First-principles data

Crystal & Case & Functional & Remark & Result \\
\hline
vacancy on the Ga site near the interface of HfO2 and GaN (0001) & 0.9 Å inside GaN from its Ga-polar (0001) interface with HfO2 (interface 1), bonded to 3 N and 1 O & HISS & one site in one model; the defect moves or rebonds away from this site; includes a wider rearrangement of the stack; not converged with the cell's size; the same calculation in HSE06 missed its lab check & trap energy E_T − E_V for the +4/+3 transition, with respect to the GaN valence band 1.32 eV; trap energy E_T − E_V for the +3/+2 transition, with respect to the GaN valence band 2.33 eV; trap energy E_T − E_V for the +2/+1 transition, with respect to the GaN valence band 1.78 eV; trap energy E_T − E_V for the +1/-2 transition, with respect to the GaN valence band 2.34 eV \\
H_i at the SiO2/GaN interface for both polarities of GaN & interface 2: SiO2 on the (000-1) N-terminated face of GaN, site 4.8 Å into the GaN, bonded to 1 N at q = +1, to 3 Ga at q = -1 & HISS & one site in one model; one charge is only metastable; the same calculation in HSE06 missed its lab check & trap energy E_T − E_V for the +1/0 transition, with respect to the GaN valence band 4.19 eV \\
V_N–H complex near the Si3N4/polar GaN interface & interface 1 between GaN (Ga face, (0001)) and amorphous Si3N4, 5.1 Å into the Si3N4 & TASK & one site in one model; the passivant doesn't stay bonded at the defect; includes a wider rearrangement of the stack; its rebonding leaves an atom further out short of a bond; its depth differs with its charge; the same calculation in HSE06 missed its lab check & trap energy E_T − E_V for the +2/+1 transition, with respect to the GaN valence band 1.67 eV; trap energy E_T − E_V for the +1/0 transition, with respect to the GaN valence band 2.76 eV \\
Ga vacancy holding 3 added H near the Al2SiO5-on-GaN(0001) interface & 3.5 Å deep in GaN, interface 1, Ga-face (0001) GaN/Al2SiO5 & DFT (r2SCAN) & one site in one model; a metastable level in HSE06; the same calculation in HSE06 missed its lab check & trap energy E_T − E_V for the +1/0 transition, with respect to the GaN valence band 0.01 eV \\
interstitial H near the interface of pseudomorphic Al0.5Ga0.5N on GaN(0001) & 2.6 Å into the Al0.5Ga0.5N from interface 2, the N face, (000-1), of GaN against Al0.5Ga0.5N, bonded to 1 Ga + 1 N at charge +1, bonded to 1 Al + 2 Ga at charge -1 & hybrid DFT (HSE06) & one site in one model; a metastable level; this method missed its lab check & trap energy E_T − E_V for the 0/-1 transition, with respect to the GaN valence band 1.78 eV; CTL (0/-1) depth below the GaN CBM 1.43 eV; trap energy E_T − E_V for the 0/-1 transition, with respect to the Al0.5Ga0.5N valence band 2.18 eV; CTL (0/-1) depth below the Al0.5Ga0.5N CBM 1.97 eV \\
Ga vacancy holding 3 added H near the Al2O3-on-GaN(0001) interface & 0.8 Å deep in GaN, interface 1, Ga-face (0001) GaN/Al2O3 & TASK & one site in one model; one charge is only metastable; the same calculation in HSE06 missed its lab check & trap energy E_T − E_V for the +1/0 transition, with respect to the GaN valence band -0.34 eV \\
Ga vacancy near the pseudomorphic Al0.25Ga0.75N/GaN(0001) interface & 4.2 Å deep in GaN from interface 2, the N-polar (000-1) face of GaN in contact with Al0.25Ga0.75N, 4-fold N coordinated & DFT (r2SCAN) & one site in one model; the same calculation in HSE06 missed its lab check & trap energy E_T − E_V for the 0/-1 transition, with respect to the GaN valence band 0.95 eV; trap energy E_T − E_V for the -1/-2 transition, with respect to the GaN valence band 1.34 eV; trap energy E_T − E_V for the -2/-3 transition, with respect to the GaN valence band 1.76 eV \\